Calculated properties

Within r²SCAN on r²SCAN+rVV10 geometries, a freestanding (001)-oriented antipolar Pbca HfO2 thin film with a thickness of 6 cation layers (orientation indexed to a 10.0 × 5.2 × 5.0 Å cell, clean slab, 1 substitutional Si at Hf sites in each 52 Å² lateral cell, dopants in the middle of the slab) (remark: not checked against measurements) is found to have an energy to dissolve Si, consuming low cristobalite and producing monoclinic HfO2 of 2.220 eV per Si and a size of the change in the vacuum-level discontinuity caused by doping of 0.08 eV.